Computed values

Calculations on the ($\mathrm{Zn_{Ga}}$ + $\mathrm{Zn_{Ga}}$) complex in InGaZnO$_4$ (IGZO) (P2/m) (Ga and Zn ordered in rows, charge +1, spin 3/2, about Cs symmetry, nucleus: Ga with 5 O at 1.84 to 2.15 Å, 3.97 Å from the atom with the most spin, mean of 2 alike) with PBEsol on HSE06 geometries (remark: a mean over unlike nuclei or directions; the isotropic part lacks core polarization) yield an A$_{iso}$(⁶⁹Ga) of -13.4 MHz and a ⁶⁹Ga anisotropic hyperfine parameter b (A∥ = a + 2b) of -0.05 MHz.
Calculations on the reaction C3H9OSi* + H2O → C3H10OSi + OH* at a full inhibitor layer of (dimethylamino)trimethylsilane (bound by SiMe3(NMe2) + H* → SiC3H9* + C2H7N; 2.5 per nm²) on amorphous HfO$_2$ surface with an OH density of 6.7 nm⁻² (1.19 nm² supercell, gas pressure 10 Pa) with transition-state theory on rev-vdW-DF2//r2SCAN+rVV10 (remark: r2SCAN+rVV10 missed its lab check on layers' densities and losses; one patch of a glass that a learned potential made) yield a lg(r$_{net}$ / s⁻¹) per site, competing pathways excluded, T = 150 °C of -0.9, a lg(r$_{net}$ / s⁻¹) per site, competing pathways excluded, T = 250 °C of -0.7, a lg(r$_{net}$ / s⁻¹) per site, competing pathways excluded, T = 350 °C of -0.5 and a lg(r$_{net}$ / s⁻¹) per site, competing pathways excluded, T = 450 °C of -0.3.
With rev-vdW-DF2, we obtain for the reaction Mo(N(CH3)2)2* + O* → Mo(CH3NCH2)(N(CH3)2)* + OH* on Mo(321) a transition-state C–H bond length for the bond being broken of 1.46 Å, a r(H···O) of the newly forming bond in the transition structure of 1.21 Å, a magnitude of the imaginary frequency at the transition state in the rigid-slab approximation of 1312 1/cm, a net Bader charge on the adsorbate in the activated complex of -1.34 e and a ΔE$_{ZPE}$‡ for the forward reaction of -0.12 eV.
With HSE06 ΔSCF on r2SCAN+rVV10 geometries, we obtain for an N atom (in a molecule with no bond to the surface; bonded to H, C and Si; accepting an H bond from O) of intact adsorbed SiH2(NHtBu)2 on amorphous SiO2 with 4.1 OH per nm² (coverage 0.69 per nm²) (remark: its lab check passed, but had no case like this; one small patch, and a learned potential made the glass; the surface is metastable, as it has a lower form) a binding energy E$_b$ of the nitrogen 1s level with respect to the vacuum level of the surface without adsorbates (calibrated to one measured line) of 404.00 eV.
Calculations on the reaction Ru(EtCp)(dmpd)* → Ru(cyclo[C(CH2CH3)CCHCHCH])(dmpd)* + H* on Ru(10-15) (dmpd: 2,4-dimethylpentadienyl) with harmonic transition-state theory on r2SCAN+rVV10//rev-vdW-DF2 (remark: the same calculation in rev-vdW-DF2 missed its lab check on barriers; the barrier may be far too high, as the path may not begin at the reactant's lowest pose) yield a log10 of the rate constant of the forward reaction in s⁻¹ at 200 °C of 2.6, a log10 of the rate constant of the forward reaction in s⁻¹ at 300 °C of 4.3, a log10 of the rate constant of the forward reaction in s⁻¹ at 400 °C of 5.6, a log10 of the reverse rate constant in s⁻¹ at 300 °C, per site at unit coverages of -11.7 and a log10 of the probability of reaction per surface impingement from the gas at 300 °C of 0.0.
With transition-state theory on rev-vdW-DF2//r2SCAN+rVV10, we obtain for the reaction WF6 → WF5* + F* at a full inhibitor layer of acetylacetone (enol) (bound by Hacac + NH2* → C5H7O2* + NH3; 3.4 per nm²), less one molecule per cell, on amorphous Si3N4 with 4.3 NH2 and 4.3 NH per nm² (1.16 nm² cell, gas at 10 Pa) (remark: not checked against measurements; an unconfirmed saddle; its edge-sharing tetrahedra may be unusually reactive; one patch of a glass that a learned potential made; the slab has a lower form; with estimated vibrations) a log10 of the forward rate constant from the adsorbed state (s⁻¹) at 400 °C of 0.0.
With r2SCAN+rVV10, we obtain for the ZrN(100)-supported W_2 cluster (bare support) (lowest total energy among the structures sampled, no cluster-surface reaction) (remark: this method missed its lab check) an island binding energy per atom with respect to well-separated adatoms (> 0 if bound) of 0.98 eV, an energy cost of splitting off one atom as an isolated adatom of 1.96 eV, an E$_f$/atom, referenced to the bulk metal of 3.29 eV and a cluster binding energy per atom with respect to atoms in vacuum (> 0 if bound) of 5.06 eV.
With transition-state theory on ωB97M-V//r2SCAN+rVV10, we obtain for HfI4 adsorbed on Si(100)-(2×1):H with one H per dimer atom (1.18 nm² supercell, gas pressure 10 Pa) (remark: not checked against measurements) a log10 of the equilibrium fractional coverage by the intact molecule at 250 °C, ignoring reactions of -8.6.
Calculations on 2,2,6,6-tetramethyl-3,5-heptanedione (enol) adsorbed on amorphous Al$_2$O$_3$ surface with an OH density of 7.2 nm⁻² (surface cell area 2.22 nm²) with r2SCAN+rVV10 (remark: not checked against measurements; one patch of a glass that a learned potential made; the slab has a lower form) yield an adsorption energy of the intact molecule, negative when bound of -1.47 eV.
Calculations on AlH$_3$Cl/RuAl(100) (Al-terminated) with rev-vdW-DF2 yield a net adsorbate charge (Bader partitioning of the electron density) of -1.22 e, a ΔΦ (after minus before adsorption) at one adsorbate per 1.07 nm² of 0.54 eV and a highest harmonic vibrational frequency of the adsorbate of 1372 1/cm.
With RPBE//r2SCAN+rVV10, we obtain for the reaction GeH4(g) + Cl* → GeH3* + HCl(g) (exchange with a surface group; the two bonds swap partners) at a surface Ge atom on Cl-covered Ge(110) (1.36 nm² cell) (remark: not checked against measurements; includes a rearrangement after desorption; includes the strain of a crowded layer) an overall activation energy, largest rise from any state to a later one, with desorption included of 3.12 eV.